ScTi2Al4 (space group I4/mmm) by r²SCAN -> density of states within about 0.2 eV of the Fermi level 0.838 states/eV per atom
β-platinic oxide, [001] axis strained uniaxially by -3% by WC -> lowest optical phonon at the zone centre (negative if imaginary) 177.7 cm⁻¹
Ta$_{4}$GaGeC$_{2}$ (space group P$\bar{6}$m2) by r²SCAN -> resistivity at 300 K 22.6 μΩ cm
In$_{2}$C$_{3}$N$_{6}$ (space group C2/m), [100] axis strained uniaxially by +1.5% by HSE -> longest distance from C to its first shell of neighbours 1.271 Å
CuAg2SnTe4 (space group I-42m) by r²SCAN+rVV10 -> density of states within about 0.2 eV of the Fermi level 0.457 states/eV per atom
CsZn2BO3Cl2 (space group R32) by r²SCAN+D3(BJ) -> static dielectric constant 4.7
CuIn$_{3}$As$_{2}$S$_{2}$ (space group P$\bar{4}$m2) by HSE12s -> calculated smallest direct gap 0.799 eV, shear modulus (Hill average) 28.52 GPa, Young's modulus (Hill average) 74.21 GPa, elastic constant C11 113.4 GPa, elastic constant C12 29.45 GPa, elastic constant C13 49.25 GPa
TiNbNi$_{2}$Zn$_{2}$ (space group P$\bar{3}$m1), [1$\bar{1}$00] axis strained uniaxially by +2% by GGA-PBEsol -> volume 13.3 Å³/atom
HfSnO$_{4}$ (space group P2/c) by DFT-LDA -> calculated band gap 3.32 eV
LuMnNiGe$_{2}$ (space group I$\bar{4}$m2) by GGA-PBEsol -> density 9.373 g/cm³, mean distance to the nearest neighbour 2.477 Å, mean distance from Mn to its 4 nearest neighbours 2.346 Å, mean distance from Ni to its 4 nearest neighbours 2.346 Å
Lu2HfZrN2O4 (space group C2) by r²SCAN+D3(BJ) -> static dielectric constant 35.9
Mg$_{3}$ZnTi$_{2}$O$_{8}$ (space group R$\bar{3}$m) by HSE -> calculated band gap 5.53 eV
GaAl$_{5}$As$_{6}$ (space group C222), with the lattice vectors of GaAl$_{5}$P$_{6}$ by LAK -> calculated smallest direct gap 1.981 eV
La$_{4}$Ga$_{2}$Si$_{3}$Ge$_{3}$ (space group C2) by r²SCAN+SOC -> formation energy -0.78 eV/atom
ZrIrCoAl (space group F-43m) by SevenNet-l3i5 (machine-learned potential) -> volume 15.3 Å³/atom
anti-NiAs-type niobium(III) nitride, [0001] axis strained uniaxially by -0.8% by SevenNet-l3i5 (machine-learned potential) (remark: without LO-TO splitting) -> highest zone-center phonon 620 cm-1